| crystal | symmetry | system | functional | E<sub>surf</sub> [J m-2] |
|---|---|---|---|---|
| Cu(OH)F | P2<sub>1</sub>/c | (010) surface plane, top layer CuF, then OH | r2SCAN+rVV10 | 0.84 |
| WFeP<sub>8</sub> | P-31c | (11-20) surface plane, top layer P, then P and P | r²SCAN | 1.31 |
| PuIr<sub>2</sub>Si<sub>2</sub> | P4/nmm | (100) surface plane, top layer PuIr<sub>2</sub>Si<sub>2</sub>, then PuIr<sub>2</sub>Si<sub>2</sub> | r²SCAN | 1.79 |
| CrWF<sub>6</sub> | R-3 | (10-14) surface plane, top layer F, then F and CrWF<sub>2</sub> | r2SCAN+U | 0.90 |
| RbTaV<sub>2</sub>O<sub>8</sub> | Pnma | (100) surface plane, top layer O, then 2 O | r²SCAN | 0.60 |
| BaYAuTeSe<sub>2</sub> | Cmcm | (001) surface plane, top layer half a layer of BaAuTe, then Se | r2SCAN+rVV10 | 0.60 |
| KAlH4P4O14 | P-1 | (010) surface, ending in half a plane of KH2 over O | r2SCAN+rVV10 | 0.36 |
| Nb<sub>3</sub>VS<sub>6</sub> | P6<sub>3</sub>22 | (0001) surface plane, top layer half a layer of V, then 3 S | r²SCAN | 0.96 |